First-principles data

Q: What does r²SCAN+D3(BJ)-ATM give for the (110) surface of K2NaAlF6 (Fm-3m) (11.5 Å film)?
A: The surface energy is 0.69 J/m².

Q: What does MACE-MPA-0 (machine-learned potential) give for CoAgAl2 (#123)?
A: The bulk modulus is 140 GPa.

Q: What does DFT (LDA) give for a CoAgCu(110) slab (#107) (thickness t = 7.4 Å)?
A: The work function is 4.86 eV.

Task: estimate the DFT-PBEsol result for v_Si (q = 0) in 2H-silicon carbide (simulation box of 48 atoms).
Answer: computed widest gap near the Fermi level 1.428 eV and computed gap between filled and empty levels 0.000 eV
Experimentally, undoped SiC (2H, P63mc) has a band gap of 3.3 eV (indirect).

Q: What does DFT-PBEsol give for the (10-10) surface of Sn3SSe2 (P-3m1) (14.4 Å film)?
A: The mean distance to the nearest neighbour is 2.759 Å, the distance between the film's outermost nuclei is 13.36 Å and the shortest distance between two atoms is 2.665 Å.

Q: What does DFT-PBEsol give for AuIn2Sb2 (#13)?
A: The formation energy is -0.06 eV per atom.

Q: What does PET-OMat-S (machine-learned potential) give for Ni_Si in hR3-calcium disilicide (biaxial ε∥ = -1.2% on (0001), doping level 1/32)?
A: The substitution energy is 1.11 eV.

Q: What does DFT-r2SCAN give for a WMoSi4(001) slab (#141) (thickness t = 7.8 Å) (remark: doubtful: it includes the strain energy of another functional's geometry)?
A: The surface energy is 2.53 J/m².

Q: What does PBE+D3(BJ) give for a 2D sheet of TaSTe (#160) (2-layer)?
A: The mean distance to the nearest neighbour is 2.577 Å, the height between the outermost atoms is 9.779 Å and the mean spacing of the layers is 6.401 Å.

Q: What does DFT-PBE give for a sheet of InGaSSe (R3m) (1 layer)?
A: The computed smallest direct gap is 1.985 eV.

Q: What does DFT-PBE give for HfZrTi2Si3Ge (#6)?
A: The formation energy is -0.76 eV per atom.

Task: estimate the DFT-PBE result for Zr3GeSi2N8 (#6).
Answer: mean distance from Zr to its 4 nearest neighbours 2.061 Å

Q: What does DFT-PBEsol give for ZrTiSi2 (Pmn21)?
A: The density of states within about 0.4 eV of the Fermi level is 0.383 states/eV per atom.

Task: estimate the PBE+D3(BJ) result for a 2D sheet of indium monotelluride (#194) (3-layer).
Answer: cleavage energy 0.30 J/m²

Q: What does PW91 give for an indium bismuthide(001) slab (#129) (thickness t = 14.6 Å) (remark: doubtful)?
A: The density of states within about 0.2 eV of the Fermi level is 0.330 states/eV per atom.

Q: What does DFT-PBE give for C_i (q = 0) in GeSiC2 (#160) (28-atom host supercell, chemical potentials taken from the elemental phases) (remark: doubtful: it includes the strain energy of another functional's geometry)?
A: The formation energy is 5.81 eV.

Q: What does DFT-PBEsol give for a HgZnSSe(11-20) slab (#160) (thickness t = 4.1 Å)?
A: The computed smallest direct gap is 1.740 eV.

Q: What does DFT-PBE give for Pb_Li in O3-LCO (+2% equibiaxial strain parallel to (0001), Pb doping level 6.25%)?
A: The lattice constant a is 2.905 Å, the lattice constant c is 14.38 Å, the mean distance from the doped site to its 6 nearest neighbours is 2.306 Å and the change in volume per atom is 3.714 %.

Task: estimate the DFT-PBE result for P_S in a sheet of tantalum(IV) sulfide (1 out of 24).
Answer: work function 5.19 eV

Task: estimate the PBE+D3(BJ) result for v_Te (q = 0) in WNbS3Te (#156) (simulation box of 24 atoms) (remark: doubtful).
Answer: density of states within about 0.4 eV of the Fermi level 0.333 states/eV per atom

Q: What does DFT-PBEsol give for the (11-20) surface of CdZnS2 (P3m1) (3.9 Å film)?
A: The electron affinity is 3.58 eV.

Task: estimate the WC result for a Cd3SeTe2(100) slab (#44) (thickness t = 6.8 Å).
Answer: ionization energy 5.39 eV

Q: What does DFT-PBE give for a B1 scandium mononitride(001) slab (thickness t = 4.5 Å)?
A: The surface energy is 1.16 J/m².

Q: What does DFT-PBE give for Pt2In3Sn (#160)?
A: The formation energy is -0.46 eV per atom.

Q: What does DFT (LDA) give for a 2D sheet of bismuth(III) sulfide (#166) (2-layer)?
A: The cleavage energy is 0.28 J/m².

Task: estimate the HSE06@PBE result for a cubic cadmium sulphide(110) slab (#216) (thickness t = 14.4 Å).
Answer: ionization energy 6.63 eV
Measurements on CdS (phase not stated) find an ionisation energy of 6.7 eV (single crystal, (110) face, 1x1 surface).

Q: What does PW91 give for a Sn4PbS3Te2(11-20) slab (#160) (thickness t = 4.3 Å) (remark: doubtful: it includes the strain energy of another functional's geometry)?
A: The surface energy is 0.20 J/m².

Task: estimate the RPBE result for a wurtzite indium(III) arsenide(10-10) slab (#186) (thickness t = 7.6 Å).
Answer: electron affinity 3.81 eV
In experiments on InAs (cubic, F-43m), the electron affinity is 4.9 eV.

Task: estimate the DFT-PBE result for a 2D sheet of Hf4Te3Se5 (remark: doubtful: the cell and its end members may not have kept one structure).
Answer: energy of mixing from HfSe2 and HfTe2 as such sheets 6.735 meV/atom

Task: estimate the AM05 result for a (11-20) film of HfZr (about 10 Å thick, with Ga for the outermost Hf).
Answer: work function 3.27 eV

Q: What does DFT-r2SCAN give for a sheet of PtPdSe2TeS (remark: doubtful)?
A: The electron affinity is 3.92 eV.

Q: What does DFT-r2SCAN give for AlBN2 (#8) (remark: doubtful)?
A: The hole mass (harmonic mean over directions) is 0.944 m_e.